Calculated properties

formula	case	method	remark	ΔG(TS5, Si-O breaking) at 25 °C relative to separated reactants [kJ/mol]
the aqueous cleavage of the Si-O bond of SiF3-OAl(OH)3⁻ (a cluster model of a silicate of Al) by water (helped by H3PO4)	3 further explicit waters, etchant at 1 mol/L, associative path	r²SCAN-D4/SMD//B3LYP-D4	this method missed its lab check; the vibrations don't confirm a saddle; includes the metal's uptake of water; the metal may hold too few waters; forms with a further bridge, which can be much lower, were left out	25.0